First-principles data

Crystal; Symmetry; System; Method; Remark; Result
EuCu₃O₄ (europium copper oxide); Pm-3n, #223; temperature: 300, mass of: Eu, mass: 87.6; Boltzmann equation in r2SCAN+U, with Eu's mass set to 87.6; "without scattering by electrons or spins; metallic, and in good metals electrons carry most of the heat; the lattice part leaves out scattering by electrons, so may be too high"; "average lattice thermal conductivity at 300 K (BTE, r2SCAN+U) with the atomic mass of one element changed 6.07 W m⁻¹ K⁻¹; κL along the highest-κL direction with one element's mass modified (BTE, r²SCAN+U, 300 K) 6.07 W m⁻¹ K⁻¹; smallest principal value of the lattice thermal conductivity tensor at 300 K from the Boltzmann transport equation with r²SCAN+U and a modified mass for one element 6.07 W m⁻¹ K⁻¹; r²SCAN+U Boltzmann-transport phonon thermal conductivity anisotropy factor (maximum/minimum) at 300 K with one element's atomic mass altered 1.00; mean lattice thermal conductivity κl at 300 K with all elements monoisotopic and one assigned a different mass (Boltzmann transport, r2SCAN with a Hubbard U) 6.12 W m⁻¹ K⁻¹; a-axis lattice thermal conductivity at 300 K (BTE, r2SCAN+U, atomic mass of one element modified) 6.07 W m⁻¹ K⁻¹"
Mn₅PdS₈ (manganese palladium sulfide); C2/m, #12; -; r2SCAN meta-GGA; -; calculated energy gap 0.00 eV
TlCl₂ (thallium chloride); I4₁/a, #88; -; HSEsol; -; static dielectric constant ε0 11.9
TlBa2NbO6; C2/m; -; r2SCAN meta-GGA; -; E_form -2.60 eV atom⁻¹